DFT results

crystal  symmetry  system  functional  result
Bi<sub>2</sub>MnHfS<sub>6</sub>  C2/m  -  DFT-r2SCAN  mass density 6.29 g cm⁻³; energy relative to competing phases 30 meV atom⁻¹; crystal binding energy relative to isolated atoms 4.14 eV per atom
AgMoPO<sub>4</sub>F<sub>2</sub>  C2  -  r²SCAN+U  mass density 4.20 g cm⁻³; energy relative to competing phases 28 meV atom⁻¹
BiGeSe4  P21/c  -  r²SCAN+rVV10  mass density 5.82 g cm⁻³; energy relative to competing phases 38 meV atom⁻¹; crystal binding energy relative to isolated atoms 3.20 eV per atom
TiNb3O6  R-3  -  r²SCAN+U+rVV10  mass density 5.40 g cm⁻³; energy relative to competing phases -38 meV atom⁻¹
Ca<sub>2</sub>Cu<sub>3</sub>ZnMn<sub>2</sub>Se<sub>8</sub>  Cm  -  DFT-r2SCAN  mass density 4.87 g cm⁻³; crystal binding energy relative to isolated atoms 3.68 eV per atom; density of states at the Fermi level 0.187 per eV per atom
GdIn<sub>2</sub>O<sub>4</sub>  P2<sub>1</sub>/m  -  DFT-r2SCAN  mass density 7.14 g cm⁻³; energy relative to competing phases 58 meV atom⁻¹; crystal binding energy relative to isolated atoms 5.26 eV per atom; density of states at the Fermi level 0.04 per eV per atom
epsilon1-Cu3Ge  Pmmn  no spin  r²SCAN+rVV10  mass density 8.95 g cm⁻³; crystal binding energy relative to isolated atoms 4.11 eV per atom; density of states at the Fermi level 0.259 per eV per atom
LaAgSb<sub>2</sub>O<sub>5</sub>  Pc  -  r²SCAN+rVV10  mass density 6.52 g cm⁻³; energy relative to competing phases 168 meV atom⁻¹; crystal binding energy relative to isolated atoms 4.90 eV per atom
Cu<sub>2</sub>Pd<sub>3</sub>Te<sub>4</sub>  P4mm  -  r²SCAN+rVV10  mass density 8.18 g cm⁻³; energy relative to competing phases 96 meV atom⁻¹; crystal binding energy relative to isolated atoms 3.70 eV per atom; density of states at the Fermi level 0.60 per eV per atom
Ba<sub>3</sub>Mo<sub>2</sub>O<sub>7</sub>  I4/mmm  -  r²SCAN+rVV10  mass density 6.76 g cm⁻³; energy relative to competing phases -3 meV atom⁻¹; crystal binding energy relative to isolated atoms 5.97 eV per atom
LuGa<sub>3</sub>O<sub>6</sub>  C2/c  -  DFT-r2SCAN  mass density 6.95 g cm⁻³; energy relative to competing phases 33 meV atom⁻¹; crystal binding energy relative to isolated atoms 5.51 eV per atom
HgAs2S4  P21/c  -  DFT-r2SCAN  mass density 4.39 g cm⁻³; energy relative to competing phases 22 meV atom⁻¹; crystal binding energy relative to isolated atoms 2.72 eV per atom
Mg<sub>3</sub>MoO<sub>6</sub>  P-1  spin-unpolarized  r²SCAN+U  mass density 4.18 g cm⁻³
K<sub>3</sub>CuSb<sub>2</sub>  P2<sub>1</sub>/c  -  DFT-r2SCAN  mass density 3.27 g cm⁻³; energy relative to competing phases 50 meV atom⁻¹; crystal binding energy relative to isolated atoms 2.35 eV per atom
ScZr<sub>2</sub>NbFe<sub>8</sub>  R3m  -  r²SCAN+rVV10  mass density 7.40 g cm⁻³; energy relative to competing phases 11 meV atom⁻¹; crystal binding energy relative to isolated atoms 5.35 eV per atom; density of states at the Fermi level 0.59 per eV per atom
Hf<sub>5</sub>Ti<sub>2</sub>B<sub>2</sub>  I4/mmm  -  DFT-r2SCAN  mass density 10.28 g cm⁻³; energy relative to competing phases 238 meV atom⁻¹; crystal binding energy relative to isolated atoms 6.11 eV per atom; density of states at the Fermi level 1.16 per eV per atom